{"compound": "elementary step TaI5* → TaI4* + I* on the Al termination of Al3Ta(110) at 17.2 nm⁻² H precoverage", "system": "1.4 nm² surface supercell", "method": "rev-vdW-DF2", "remark": "the surface itself rearranges; the search may have missed a lower arrangement of the layer; may include a further rebuilding of the surface", "transition-state Ta–I bond length for the bond being broken [Å]": 3.23, "imaginary frequency of the transition state (magnitude, rigid slab) [cm⁻¹]": 6, "q_Bader(ads) at the TS [e]": -0.36, "ΔE_ZPE‡ for the forward reaction [eV]": 0.00}